Simulation summary

| Crystal | Case | Method | Remark | Hf 4f7/2 binding energy (referenced to the vacuum level of the adsorbate-free surface, calibrated to one measured line) [eV] |
|---|---|---|---|---|
| fluorinated monoclinic HfO2(-111), with 18.3 F per nm² | surface Hf atom (bonded to 3 O and 4 F, and to C of the adsorbate; 2.2 Å below the adsorbate-free surface's top heavy atom) beside intact adsorbed AlMe3, coverage 0.76 per nm² | r2SCAN ΔSCF on r2SCAN+rVV10 geometries | its lab check passed, but had no case like this; the surface is metastable, as it has a lower form; partly dissociated, with a bond stretched by over 18%; its calibration, in a metal, may not carry over; at best metastable, as a reacted form is lower; a bond of the surface opens; less sure, as electrons probably drifted into a level that the hole pulls down; less sure for a transition metal in a compound | 24.35 |